Computed values

According to BEEF-vdW, TaNiP in Pnma (remark: doubtful: it includes the strain energy of another functional's geometry) has a formation energy of -0.7 eV/atom.
At the r²SCAN level, Mn$_{3}$NbFe$_{2}$ in P4/mmm shows a net magnetic moment of 2.3 μB/atom.
According to r²SCAN+rVV10, SrNb$_{6}$O$_{16}$ in Amm2 has a hole mass (harmonic mean over directions) of 2.504 m_e.
At the PET-OMat-S (machine-learned potential) level, Ca2NiN2 in I4/mmm (+3.6% shear strain between [001] and [110]) shows an energy relative to the unstrained cell of 1.880 meV/atom and a shear stress of 1.048 GPa.